First-principles data

With r2SCAN on HSE06 geometries, we obtain for S on N's site next to a vacancy of N in wurtzite GaN [P63mc] (charge +1, spin 1/2, about C1 symmetry, nucleus: Ga with 4 N at 1.94 to 1.95 Å, 5.46 Å from the atom with the most spin) a C$_Q$(⁶⁹Ga) of 2.95 MHz and a ∫(ρ↑ − ρ↓) dV over the atom's Voronoi cell of 0.006 electrons.